Computed values

1. orthorhombic AgAu₂SF₂ (No. 71): r2SCAN (remark: doubtful: the cell and its end members may not have kept one structure) enthalpy of mixing ΔH_mix from the Immm end members Ag₃SF₂ and Au₃SF₂ 51.03 meV atom⁻¹